Simulation summary

DFT-PBEsol gives tetragonal Cs2Mg2RhSb3O12 (P-4) a magnetic moment per atom of 0.00 μ_B/atom. r2SCAN+rVV10 gives trigonal CsBa6TiRu4O18 (P3m1) a ΔHf of -2.35 eV per atom.